Calculated properties

crystal  symmetry  system  method  result
ZrWO5  I4mm  at 5 GPa  DFT (PBE)  theoretical bandgap 1.42 eV
Cs2ZrWCl6  P-3m1  on the lattice of Cs2TiWCl6  DFT (PBE)  theoretical minimum direct band gap 0.506 eV
ordered Na0.5Li0.5FeF3  Amm2  spins ferromagnetic  DFT (PBEsol)  E_form -2.22 eV/atom
SrPbBr4  P4/nmm  -  r2SCAN+D3(BJ)  lattice parameter a 5.700 Å; lattice parameter c 11.80 Å; ρ_calc 5.325 g cm⁻³; ⟨d_NN⟩ 2.989 Å; shortest center-to-vertex distance in the Pb coordination polyhedron 2.796 Å; longest Pb bond length in the first coordination shell 2.964 Å